gas-phase reaction NbCl5(NH3) → NbCl5 + NH3 by PBE0-D3(BJ) => Nb-N bond length to the leaving ligand in the reactant 2.339 angstrom, Σ(Wiberg-Mayer bond orders) to the leaving ligand 0.36, relaxed force constant of the bond that breaks 109 N/m, Bader charge of the leaving ligand in the reactant 0.13 e, electronic bond dissociation energy without fragment relaxation 144 kJ mol⁻¹